Relaxed structures from a DFT study of these cases:
- a 2-atom Mg cluster on bare β-Mo2N(001)
- a single Mg adatom on bare β-Mo2N(001)
- a 3-atom Mg cluster on bare β-Mo2N(001)
- a 4-atom Mg cluster on bare β-Mo2N(001)
- a 5-atom Mg cluster on bare β-Mo2N(001)
- a 6-atom Mg cluster on bare β-Mo2N(001)

They can include metastable forms and reference structures, such as a clean host or a free molecule. Learned potentials proposed many of the starting structures, and made any amorphous part.

A slab (Mg6Mo64N32), relaxed in PBEsol with the first 48 atoms held:
102
Lattice="12.0144 0 0 0 12.0144 0 0 0 24.9" pbc="T T F"
Mo 3.004 0 2
Mo 9.011 0 2
Mo 0 3.004 2
Mo 6.007 3.004 2
Mo 3.004 6.007 2
Mo 9.011 6.007 2
Mo 0 9.011 2
Mo 6.007 9.011 2
N 4.505 1.502 2.11
N 10.513 1.502 2.11
N 1.502 4.505 2.11
N 7.509 4.505 2.11
N 4.505 7.509 2.11
N 10.513 7.509 2.11
N 1.502 10.513 2.11
N 7.509 10.513 2.11
Mo 0 0 2.221
Mo 6.007 0 2.221
Mo 3.004 3.004 2.221
Mo 9.011 3.004 2.221
Mo 0 6.007 2.221
Mo 6.007 6.007 2.221
Mo 3.004 9.011 2.221
Mo 9.011 9.011 2.221
Mo 1.502 1.502 3.975
Mo 7.509 1.502 3.975
Mo 4.505 4.505 3.975
Mo 10.513 4.505 3.975
Mo 1.502 7.509 3.975
Mo 7.509 7.509 3.975
Mo 4.505 10.513 3.975
Mo 10.513 10.513 3.975
N 3.004 0 4.085
N 9.011 0 4.085
N 0 3.004 4.085
N 6.007 3.004 4.085
N 3.004 6.007 4.085
N 9.011 6.007 4.085
N 0 9.011 4.085
N 6.007 9.011 4.085
Mo 4.505 1.502 4.196
Mo 10.513 1.502 4.196
Mo 1.502 4.505 4.196
Mo 7.509 4.505 4.196
Mo 4.505 7.509 4.196
Mo 10.513 7.509 4.196
Mo 1.502 10.513 4.196
Mo 7.509 10.513 4.196
N 4.504 4.507 6.036
N 1.503 7.508 6.036
N 7.507 7.506 6.046
N 4.503 10.511 6.047
Mo 12.012 0.017 6.14
N 1.508 1.496 6.053
N 7.507 1.496 6.051
Mo 3.01 3.018 6.138
Mo 9.028 3.001 6.14
N 10.507 4.512 6.053
Mo 0.015 6.013 6.138
Mo 6.012 6 6.054
Mo 2.996 9.016 6.054
N 10.507 10.511 6.051
Mo 12.003 2.992 6.247
Mo 8.991 8.996 6.157
Mo 5.992 11.995 6.157
Mo 3.022 0.013 6.27
Mo 9.025 0.014 6.266
Mo 6.012 3.007 6.251
Mo 2.987 5.99 6.269
Mo 9.024 6.026 6.27
Mo 0.004 9.015 6.251
Mo 6.027 9.031 6.267
Mo 1.494 1.499 8.042
Mo 4.484 1.488 7.979
Mo 7.512 1.529 8.013
Mo 10.512 1.501 7.952
Mo 1.503 4.506 7.977
Mo 7.531 4.493 7.982
Mo 10.51 4.498 8.042
Mo 4.502 7.505 8.012
Mo 10.499 7.487 7.978
Mo 1.489 10.534 7.982
Mo 7.509 10.513 7.988
Mo 10.54 10.516 8.013
Mo 4.446 4.448 8.057
N 6.032 5.978 8.068
Mo 1.444 7.449 8.057
Mo 7.561 7.596 8.081
N 2.975 9.036 8.068
Mo 4.593 10.565 8.081
N 11.971 0.026 8.289
N 6.062 0.056 8.281
N 2.975 2.983 8.254
N 9.037 2.96 8.289
N 11.994 5.978 8.254
N 9.067 9.066 8.281
Mg 3.016 -0.001 9.977
Mg 2.985 5.989 9.983
Mg 9.01 6.019 9.977
Mg 5.969 8.973 10.015
Mg 6.013 5.799 10.171
Mg 2.795 9.017 10.171

A slab (Mg6Mo64N32), relaxed in PBEsol with the first 48 atoms held:
102
Lattice="12.0144 0 0 0 12.0144 0 0 0 24.9" pbc="T T F"
Mo 3.004 0 2
Mo 9.011 0 2
Mo 0 3.004 2
Mo 6.007 3.004 2
Mo 3.004 6.007 2
Mo 9.011 6.007 2
Mo 0 9.011 2
Mo 6.007 9.011 2
N 4.505 1.502 2.11
N 10.513 1.502 2.11
N 1.502 4.505 2.11
N 7.509 4.505 2.11
N 4.505 7.509 2.11
N 10.513 7.509 2.11
N 1.502 10.513 2.11
N 7.509 10.513 2.11
Mo 0 0 2.221
Mo 6.007 0 2.221
Mo 3.004 3.004 2.221
Mo 9.011 3.004 2.221
Mo 0 6.007 2.221
Mo 6.007 6.007 2.221
Mo 3.004 9.011 2.221
Mo 9.011 9.011 2.221
Mo 1.502 1.502 3.975
Mo 7.509 1.502 3.975
Mo 4.505 4.505 3.975
Mo 10.513 4.505 3.975
Mo 1.502 7.509 3.975
Mo 7.509 7.509 3.975
Mo 4.505 10.513 3.975
Mo 10.513 10.513 3.975
N 3.004 0 4.085
N 9.011 0 4.085
N 0 3.004 4.085
N 6.007 3.004 4.085
N 3.004 6.007 4.085
N 9.011 6.007 4.085
N 0 9.011 4.085
N 6.007 9.011 4.085
Mo 4.505 1.502 4.196
Mo 10.513 1.502 4.196
Mo 1.502 4.505 4.196
Mo 7.509 4.505 4.196
Mo 4.505 7.509 4.196
Mo 10.513 7.509 4.196
Mo 1.502 10.513 4.196
Mo 7.509 10.513 4.196
Mo 6.001 0.007 6.044
N 7.511 7.508 6.046
Mo 9.019 9.002 6.048
N 4.506 10.508 6.039
N 10.516 10.51 6.045
N 1.495 1.5 6.056
N 7.512 1.5 6.052
Mo 2.997 3.005 6.146
N 4.51 4.508 6.057
N 10.514 4.502 6.057
Mo 0.022 6.006 6.146
N 1.5 7.513 6.057
Mo 3.015 9.012 6.142
Mo 8.998 2.986 6.172
Mo 6.025 6.027 6.167
Mo 11.997 12 6.155
Mo 9.034 0.026 6.268
Mo 0.007 3.013 6.27
Mo 6.016 3.012 6.263
Mo 3.003 5.996 6.261
Mo 9.011 6.003 6.262
Mo 0.017 9.031 6.273
Mo 5.984 8.99 6.269
Mo 3.003 12.012 6.257
Mo 1.506 4.5 7.949
Mo 7.509 4.507 7.946
Mo 1.54 1.515 8.02
Mo 4.489 1.515 7.952
Mo 10.5 1.502 7.986
Mo 4.491 4.481 8.022
Mo 10.509 4.523 8.022
Mo 1.495 7.504 8.049
Mo 4.514 7.512 7.982
Mo 10.533 7.502 7.986
Mo 1.484 10.493 7.983
Mo 7.506 10.511 7.97
N 5.984 0.036 8.065
Mo 7.566 1.552 8.071
Mo 7.436 7.45 8.065
N 9.024 8.979 8.065
Mo 4.465 10.479 8.057
Mo 10.556 10.586 8.076
N 0.047 0.061 8.276
N 2.994 3.022 8.321
N 9.024 3.061 8.321
N 5.981 5.944 8.316
N 0.028 5.952 8.29
N 2.996 8.991 8.254
Mg 12.01 9.019 9.983
Mg 5.995 9.054 10.034
Mg 8.967 11.96 10.052
Mg 5.866 0.147 10.195
Mg 9.002 8.819 10.196
Mg 7.452 10.518 12.324

A slab (Mg6Mo64N32, net moment 0.6 μB), relaxed in r2SCAN+rVV10 with the first 48 atoms held:
102
Lattice="12.0144 0 0 0 12.0144 0 0 0 24.9" pbc="T T F"
Mo 3.004 0 2
Mo 9.011 0 2
Mo 0 3.004 2
Mo 6.007 3.004 2
Mo 3.004 6.007 2
Mo 9.011 6.007 2
Mo 0 9.011 2
Mo 6.007 9.011 2
N 4.505 1.502 2.11
N 10.513 1.502 2.11
N 1.502 4.505 2.11
N 7.509 4.505 2.11
N 4.505 7.509 2.11
N 10.513 7.509 2.11
N 1.502 10.513 2.11
N 7.509 10.513 2.11
Mo 0 0 2.221
Mo 6.007 0 2.221
Mo 3.004 3.004 2.221
Mo 9.011 3.004 2.221
Mo 0 6.007 2.221
Mo 6.007 6.007 2.221
Mo 3.004 9.011 2.221
Mo 9.011 9.011 2.221
Mo 1.502 1.502 3.975
Mo 7.509 1.502 3.975
Mo 4.505 4.505 3.975
Mo 10.513 4.505 3.975
Mo 1.502 7.509 3.975
Mo 7.509 7.509 3.975
Mo 4.505 10.513 3.975
Mo 10.513 10.513 3.975
N 3.004 0 4.085
N 9.011 0 4.085
N 0 3.004 4.085
N 6.007 3.004 4.085
N 3.004 6.007 4.085
N 9.011 6.007 4.085
N 0 9.011 4.085
N 6.007 9.011 4.085
Mo 4.505 1.502 4.196
Mo 10.513 1.502 4.196
Mo 1.502 4.505 4.196
Mo 7.509 4.505 4.196
Mo 4.505 7.509 4.196
Mo 10.513 7.509 4.196
Mo 1.502 10.513 4.196
Mo 7.509 10.513 4.196
N 4.507 4.507 6.05
Mo 6.012 5.998 6.038
N 1.504 7.511 6.05
Mo 2.994 9.015 6.038
Mo 12.01 0.019 6.15
N 1.51 1.497 6.068
N 7.504 1.491 6.065
Mo 9.03 2.999 6.15
N 10.508 4.513 6.068
N 7.502 7.501 6.065
N 4.497 10.506 6.065
N 10.502 10.508 6.065
Mo 3.011 3.023 6.155
Mo 0.02 6.015 6.155
Mo 8.986 8.993 6.179
Mo 5.99 11.989 6.179
Mo 3.027 0.017 6.304
Mo 9.03 0.019 6.296
Mo 6.011 3.005 6.281
Mo 12.002 2.991 6.276
Mo 2.98 5.984 6.301
Mo 9.028 6.031 6.304
Mo 0.002 9.015 6.281
Mo 6.039 9.042 6.303
Mo 4.478 1.483 8.012
Mo 7.514 1.542 8.039
Mo 10.514 1.504 7.97
Mo 1.505 4.509 8.013
Mo 7.533 4.499 8.002
Mo 4.502 7.506 8.036
Mo 10.494 7.481 8.012
Mo 1.495 10.536 8.002
Mo 7.51 10.513 8.025
Mo 10.553 10.517 8.039
Mo 1.496 1.493 8.073
Mo 4.433 4.441 8.088
Mo 10.504 4.5 8.073
N 6.037 5.978 8.065
Mo 1.438 7.436 8.088
Mo 7.573 7.617 8.118
N 2.974 9.04 8.065
Mo 4.613 10.577 8.118
N 11.97 0.03 8.324
N 6.078 0.072 8.323
N 2.968 2.977 8.29
N 9.041 2.959 8.324
N 11.987 5.971 8.29
N 9.082 9.082 8.323
Mg 2.998 6.001 10.029
Mg 9.001 6.022 10.028
Mg 3.018 12.005 10.028
Mg 5.959 8.963 10.065
Mg 6.015 5.811 10.166
Mg 2.808 9.018 10.166

A slab (Mg6Mo64N32), relaxed in RPBE with the first 48 atoms held:
102
Lattice="12.0144 0 0 0 12.0144 0 0 0 24.9" pbc="T T F"
Mo 3.004 0 2
Mo 9.011 0 2
Mo 0 3.004 2
Mo 6.007 3.004 2
Mo 3.004 6.007 2
Mo 9.011 6.007 2
Mo 0 9.011 2
Mo 6.007 9.011 2
N 4.505 1.502 2.11
N 10.513 1.502 2.11
N 1.502 4.505 2.11
N 7.509 4.505 2.11
N 4.505 7.509 2.11
N 10.513 7.509 2.11
N 1.502 10.513 2.11
N 7.509 10.513 2.11
Mo 0 0 2.221
Mo 6.007 0 2.221
Mo 3.004 3.004 2.221
Mo 9.011 3.004 2.221
Mo 0 6.007 2.221
Mo 6.007 6.007 2.221
Mo 3.004 9.011 2.221
Mo 9.011 9.011 2.221
Mo 1.502 1.502 3.975
Mo 7.509 1.502 3.975
Mo 4.505 4.505 3.975
Mo 10.513 4.505 3.975
Mo 1.502 7.509 3.975
Mo 7.509 7.509 3.975
Mo 4.505 10.513 3.975
Mo 10.513 10.513 3.975
N 3.004 0 4.085
N 9.011 0 4.085
N 0 3.004 4.085
N 6.007 3.004 4.085
N 3.004 6.007 4.085
N 9.011 6.007 4.085
N 0 9.011 4.085
N 6.007 9.011 4.085
Mo 4.505 1.502 4.196
Mo 10.513 1.502 4.196
Mo 1.502 4.505 4.196
Mo 7.509 4.505 4.196
Mo 4.505 7.509 4.196
Mo 10.513 7.509 4.196
Mo 1.502 10.513 4.196
Mo 7.509 10.513 4.196
N 1.51 1.498 6.119
N 7.506 1.495 6.116
N 4.505 4.506 6.092
N 10.509 4.513 6.119
N 1.503 7.509 6.092
N 7.508 7.506 6.108
N 4.503 10.511 6.108
N 10.506 10.51 6.116
Mo 0 0.018 6.231
Mo 3.012 3.019 6.225
Mo 9.029 3.004 6.231
Mo 0.015 6.016 6.225
Mo 6.013 5.999 6.159
Mo 2.995 9.017 6.159
Mo 8.987 8.995 6.25
Mo 5.991 11.991 6.25
Mo 9.023 0.013 6.346
Mo 6.013 3.007 6.333
Mo 12.006 2.995 6.33
Mo 0.003 9.017 6.333
Mo 3.023 0.014 6.358
Mo 2.987 5.991 6.352
Mo 9.025 6.026 6.358
Mo 6.027 9.03 6.354
Mo 1.496 1.491 8.15
Mo 4.481 1.483 8.103
Mo 7.515 1.532 8.114
Mo 10.512 1.501 8.067
Mo 1.505 4.509 8.097
Mo 7.533 4.489 8.104
Mo 10.502 4.5 8.15
Mo 4.5 7.504 8.129
Mo 10.494 7.484 8.103
Mo 1.486 10.536 8.104
Mo 7.505 10.509 8.113
Mo 10.543 10.518 8.114
Mo 4.444 4.46 8.162
N 6.033 5.979 8.216
Mo 1.456 7.447 8.162
Mo 7.552 7.598 8.189
N 2.976 9.037 8.216
Mo 4.594 10.556 8.19
N 11.97 0.027 8.447
N 6.065 0.059 8.427
N 2.976 2.982 8.388
N 9.038 2.959 8.447
N 11.993 5.979 8.388
N 9.07 9.068 8.427
Mg 2.984 5.988 10.19
Mg 9.007 6.024 10.187
Mg 5.948 8.952 10.226
Mg 3.021 12.01 10.187
Mg 6.011 5.741 10.37
Mg 2.737 9.014 10.37

A slab (Mg6Mo64N32, net moment 0.3 μB), relaxed in r2SCAN+rVV10 with the first 48 atoms held:
102
Lattice="12.0144 0 0 0 12.0144 0 0 0 24.9" pbc="T T F"
Mo 3.004 0 2
Mo 9.011 0 2
Mo 0 3.004 2
Mo 6.007 3.004 2
Mo 3.004 6.007 2
Mo 9.011 6.007 2
Mo 0 9.011 2
Mo 6.007 9.011 2
N 4.505 1.502 2.11
N 10.513 1.502 2.11
N 1.502 4.505 2.11
N 7.509 4.505 2.11
N 4.505 7.509 2.11
N 10.513 7.509 2.11
N 1.502 10.513 2.11
N 7.509 10.513 2.11
Mo 0 0 2.221
Mo 6.007 0 2.221
Mo 3.004 3.004 2.221
Mo 9.011 3.004 2.221
Mo 0 6.007 2.221
Mo 6.007 6.007 2.221
Mo 3.004 9.011 2.221
Mo 9.011 9.011 2.221
Mo 1.502 1.502 3.975
Mo 7.509 1.502 3.975
Mo 4.505 4.505 3.975
Mo 10.513 4.505 3.975
Mo 1.502 7.509 3.975
Mo 7.509 7.509 3.975
Mo 4.505 10.513 3.975
Mo 10.513 10.513 3.975
N 3.004 0 4.085
N 9.011 0 4.085
N 0 3.004 4.085
N 6.007 3.004 4.085
N 3.004 6.007 4.085
N 9.011 6.007 4.085
N 0 9.011 4.085
N 6.007 9.011 4.085
Mo 4.505 1.502 4.196
Mo 10.513 1.502 4.196
Mo 1.502 4.505 4.196
Mo 7.509 4.505 4.196
Mo 4.505 7.509 4.196
Mo 10.513 7.509 4.196
Mo 1.502 10.513 4.196
Mo 7.509 10.513 4.196
Mo 5.999 0.005 6.029
Mo 9.019 9.002 6.034
N 1.489 1.495 6.07
N 7.506 1.496 6.07
N 4.511 4.511 6.072
N 10.511 4.497 6.072
N 1.5 7.514 6.073
N 7.515 7.51 6.064
N 4.505 10.509 6.053
N 10.511 10.505 6.061
Mo 2.997 3.002 6.161
Mo 8.996 2.981 6.195
Mo 0.024 6.006 6.158
Mo 6.03 6.033 6.191
Mo 3.019 9.01 6.157
Mo 11.989 11.995 6.176
Mo 9.037 0.032 6.303
Mo 0.008 3.016 6.301
Mo 6.011 3.008 6.295
Mo 3.005 5.992 6.292
Mo 9.012 6.002 6.293
Mo 0.015 9.031 6.307
Mo 5.979 8.984 6.302
Mo 3 12.011 6.288
Mo 1.551 1.52 8.047
Mo 4.492 1.513 7.971
Mo 10.499 1.502 8.02
Mo 1.507 4.5 7.97
Mo 4.487 4.475 8.05
Mo 7.508 4.506 7.964
Mo 10.507 4.531 8.05
Mo 4.516 7.516 8.017
Mo 10.536 7.508 8.009
Mo 1.478 10.487 8.018
Mo 7.506 10.512 7.992
N 5.987 0.038 8.06
Mo 7.586 1.563 8.109
Mo 7.417 7.437 8.102
Mo 1.488 7.504 8.08
N 9.026 8.975 8.062
Mo 4.462 10.468 8.09
Mo 10.563 10.604 8.111
N 0.06 0.078 8.317
N 0.032 5.945 8.323
N 2.994 8.983 8.289
N 2.995 3.024 8.367
N 9.034 3.076 8.371
N 5.97 5.926 8.365
Mg 12.003 9.025 10.034
Mg 6.005 9.066 10.09
Mg 8.959 11.952 10.11
Mg 5.883 0.135 10.192
Mg 8.996 8.85 10.191
Mg 7.449 10.521 12.376

A slab (Mg6Mo64N32), relaxed in RPBE with the first 48 atoms held:
102
Lattice="12.0144 0 0 0 12.0144 0 0 0 24.9" pbc="T T F"
Mo 3.004 0 2
Mo 9.011 0 2
Mo 0 3.004 2
Mo 6.007 3.004 2
Mo 3.004 6.007 2
Mo 9.011 6.007 2
Mo 0 9.011 2
Mo 6.007 9.011 2
N 4.505 1.502 2.11
N 10.513 1.502 2.11
N 1.502 4.505 2.11
N 7.509 4.505 2.11
N 4.505 7.509 2.11
N 10.513 7.509 2.11
N 1.502 10.513 2.11
N 7.509 10.513 2.11
Mo 0 0 2.221
Mo 6.007 0 2.221
Mo 3.004 3.004 2.221
Mo 9.011 3.004 2.221
Mo 0 6.007 2.221
Mo 6.007 6.007 2.221
Mo 3.004 9.011 2.221
Mo 9.011 9.011 2.221
Mo 1.502 1.502 3.975
Mo 7.509 1.502 3.975
Mo 4.505 4.505 3.975
Mo 10.513 4.505 3.975
Mo 1.502 7.509 3.975
Mo 7.509 7.509 3.975
Mo 4.505 10.513 3.975
Mo 10.513 10.513 3.975
N 3.004 0 4.085
N 9.011 0 4.085
N 0 3.004 4.085
N 6.007 3.004 4.085
N 3.004 6.007 4.085
N 9.011 6.007 4.085
N 0 9.011 4.085
N 6.007 9.011 4.085
Mo 4.505 1.502 4.196
Mo 10.513 1.502 4.196
Mo 1.502 4.505 4.196
Mo 7.509 4.505 4.196
Mo 4.505 7.509 4.196
Mo 10.513 7.509 4.196
Mo 1.502 10.513 4.196
Mo 7.509 10.513 4.196
Mo 6.001 0.006 6.14
N 1.493 1.498 6.121
N 7.512 1.5 6.115
N 4.512 4.51 6.123
N 10.512 4.502 6.125
N 1.501 7.515 6.125
N 7.512 7.509 6.109
N 4.505 10.509 6.097
N 10.516 10.51 6.106
Mo 2.999 3.004 6.233
Mo 0.023 6.008 6.24
Mo 3.016 9.014 6.23
Mo 9.02 9.003 6.154
Mo 11.993 11.997 6.248
Mo 3.003 0 6.34
Mo 6.014 3.013 6.348
Mo 8.998 2.983 6.263
Mo 3.005 5.998 6.344
Mo 6.027 6.029 6.257
Mo 9.013 6.003 6.348
Mo 9.032 0.023 6.355
Mo 0.007 3.013 6.351
Mo 0.018 9.031 6.362
Mo 5.987 8.992 6.353
Mo 1.541 1.52 8.122
Mo 4.486 1.518 8.074
Mo 10.498 1.5 8.107
Mo 1.507 4.499 8.066
Mo 4.489 4.483 8.125
Mo 7.511 4.507 8.062
Mo 10.513 4.525 8.127
Mo 4.517 7.513 8.101
Mo 10.536 7.498 8.112
Mo 1.478 10.488 8.108
Mo 7.504 10.51 8.099
N 5.985 0.037 8.201
Mo 7.569 1.544 8.181
Mo 1.489 7.507 8.159
Mo 7.435 7.459 8.173
N 9.025 8.978 8.21
Mo 4.475 10.479 8.162
Mo 10.548 10.584 8.184
N 0.05 0.064 8.423
N 0.031 5.949 8.449
N 2.998 8.991 8.392
N 2.994 3.024 8.481
N 9.027 3.064 8.47
N 5.981 5.941 8.464
Mg 12.007 9.021 10.191
Mg 5.986 9.057 10.248
Mg 8.961 11.942 10.268
Mg 5.849 0.159 10.385
Mg 8.996 8.778 10.395
Mg 7.432 10.514 12.593
